DFT results

[SevenNet-0 (machine-learned potential)] BaSrGa2Sn2 (space group P4mm): elastic stiffness constant C44 = 3.17 GPa, Voigt-Reuss-Hill Poisson ratio ν_VRH = 0.432, polycrystalline longitudinal sound velocity = 2.695 km/s, S-wave velocity of the polycrystalline material = 0.935 km/s, Debye temperature derived from elastic moduli = 100.9 K
[SCAN] LaCaNiCu (space group Amm2) (remark: doubtful: it includes the strain energy of another functional's geometry): ΔE_f = -0.2 eV per atom